Crystal	Space group	Case	lab value	Theory	Remark	Result
TaNbC2	#187	N_{i}^{0}, calculated in a cell of 32 atoms	-	PBEsol	-	near-Fermi-level density of states (DOS, window half-width ≈ 0.4 eV) 0.346 states/eV per atom
double perovskite Ca2ScSbO6	-	Bi_{Sb}, 1/4 substitution	-	r²SCANh	-	calculated max. energy gap near EF 3.952 eV; calculated ε(lowest unoccupied) − ε(highest occupied) 3.952 eV
Ba5Ga	P4/mmm	(110) surface, 11.7 Å film	-	HSE06	-	near-Fermi-level density of states (DOS, window half-width ≈ 0.2 eV) 1.238 states/eV per atom
ScCuO2	-	(11-20) film, about 10 Å thick, with Y for the outermost Sc	-	HSE06	-	calculated smallest direct gap 2.903 eV
Ba2Al4Si3Ge	P-4m2	neutral Si vacancy (5-fold site), 30-atom cell, from the pure elements	-	r2SCAN	-	defect formation energy 2.1 eV
CrRh2Pt	#123	Co_{Rh}, 1/16 substitution	-	r²SCAN+rVV10	doubtful	near-Fermi-level density of states (DOS, window half-width ≈ 0.4 eV) 0.982 states/eV per atom; spin polarization near the Fermi level 35.26 %; total spin moment ms of the cell 17.44 Bohr magnetons; largest local magnetic moment (spin contribution) 2.827 Bohr magnetons
LaIrO4 (001)	#14	3.7 Å thick	-	PBEsol	doubtful: this method may have relaxed the cell to another structure than the given one	E_vac − E_CBM 4.2 eV
Ca4Au5In	P4/mmm	(110) surface, 7.6 Å film	-	r²SCAN+SOC	-	near-Fermi-level density of states (DOS, window half-width ≈ 0.2 eV) 0.533 states/eV per atom
YRhPdIn	#216	In_{Rh}^{0}, calculated in a cell of 32 atoms	-	r2SCAN	-	near-Fermi-level density of states (DOS, window half-width ≈ 0.4 eV) 0.529 states/eV per atom
anatase (titanium(IV) oxide)	-	Ru_{Ti}, 1/10 substitution	-	HSE06	-	calculated ε(lowest unoccupied) − ε(highest occupied) 2.139 eV; total spin moment ms of the cell 2 Bohr magnetons; largest local magnetic moment (spin contribution) 1.166 Bohr magnetons
aluminium tetraoxycarbide (Al4CO4)	#36	-	-	HSE06	-	calculated max. energy gap near EF 5.151 eV; calculated ε(lowest unoccupied) − ε(highest occupied) 5.151 eV
ZrPdTe4	#164	Pd_{Te}^{0} (next to 3 Pd), 24-atom simulation cell, with respect to the elemental phases	-	LDA	doubtful: it includes the strain energy of another functional's geometry	defect formation energy 1.8 eV
CrAl7	#225	Va_{Al}^{0} (next to 10 Al and 2 Cr), calculated in a cell of 32 atoms	-	PBEsol+SOC	doubtful	total spin moment ms of the cell 12.01 Bohr magnetons
Sr6PtBi2	#189	-	-	optPBE-vdW	doubtful: it includes the strain energy of another functional's geometry	ΔEf -0.7 eV per atom
In5AlAs6	#157	Va_{As}^{0} (site 3 of 3), 36-atom simulation cell, with respect to the elemental phases	-	r²SCAN+D3(BJ)-ATM	doubtful	defect formation energy 2.8 eV
Sc5Ir6Sn	#12	B_{i}^{0}, calculated in a cell of 24 atoms	-	OFR2	-	near-Fermi-level density of states (DOS, window half-width ≈ 0.4 eV) 0.352 states/eV per atom
TiIr2RhAl4	R-3m	(11-20) surface, 6.4 Å film	-	HISS	not the ground state	magnetic moment per atom 0.1 Bohr magnetons per atom
La4HfAs5 (100)	#79	4.7 Å thick	-	HSE06	-	calculated band gap 0.0 eV
ZrPt2S2Se4	Cm	sheet, 4 layers	-	LDA	doubtful	IP 5.8 eV
MgLaSn2	#121	Cd_{Mg}, 1/8 substitution	-	BLYP	-	near-Fermi-level density of states (DOS, window half-width ≈ 0.4 eV) 0.339 states/eV per atom
BaScCuTe3 (110)	#11	7.6 Å thick	-	HSE06	-	IP 4.6 eV
MgCd2Hg2S5	Imm2	(100) surface, 8.2 Å film	-	BEEF-vdW	-	E_vac − E_CBM 4.8 eV
La3NbO7	#63	Ce_{La} (4-fold site), 1/12 substitution	undoped La3NbO7 (phase not stated): band gap 3.9 eV (powder)	TASK	doubtful: the moment doesn't fit the electron count, so bands are partly filled on this k-mesh	calculated max. energy gap near EF 3.610 eV; calculated ε(lowest unoccupied) − ε(highest occupied) 0.000 eV
MgAuO2	#65	-	-	r2SCAN	-	volumetric mass density 8.783 g cm⁻³; a-axis length 5.635 Å; c-axis lattice parameter 3.031 Å
PbB2ZrO6	#148	B_{i}^{0}, 30-atom simulation cell, with respect to the elemental phases	-	r²SCAN+rVV10	doubtful: it includes the strain energy of another functional's geometry	defect formation energy 3.7 eV
manganese monoboride (MnB)	#63	(100) facet, 5.8 Å thick	bulk MnB (Pnma): band gap 0 eV (a metal, no gap)	SOGGA	-	calculated band gap 0.0 eV
BaCaAsF	P4/nmm	(100) surface, 9.4 Å film	-	HSE06	-	γ_surf 0.5 J m⁻²
RbKCuAs	#11	Cs_{Rb}, 1/8 substitution	-	HSE06	-	substitution energy E_sub 0.0 eV
Ti5V3N2	#139	-	-	PBEsol	-	K0 196 GPa
NiCuAl4 (10-10)	#164	9.8 Å thick	-	PBEsol	-	γ_surf 1.2 J m⁻²
Cs3PtO4	I4/mmm	(100) surface, 10.1 Å film	-	HSE06	doubtful: it includes the strain energy of another functional's geometry	γ_surf 0.3 J m⁻²
Li2PbGeCl6	#146	Ge_{Li}^{0} (site 2 of 2), calculated in a cell of 40 atoms	-	PBEsol	-	total spin moment ms of the cell 1 Bohr magnetons; largest local magnetic moment (spin contribution) 0.077 Bohr magnetons